Simulation summary

Crystal; Space group; System; Theory; Remark; Lattice thermal conductivity at room temperature with defect scattering from the mass difference only [W/mK]
4H-silicon carbide; P63mc; point defect Ba_Si, 1×10²⁰ cm⁻³ defects of charge -2 on quasi-cubic Si sites of the 4H lattice, mean over crystal directions, ignoring scattering by free carriers; PBEsol (partly with r²SCAN force constants) + T-matrix and Boltzmann transport; "the same calculation in r2SCAN missed its lab check on dopants that give free carriers; from a small supercell, whose images affect the defect strongly"; 152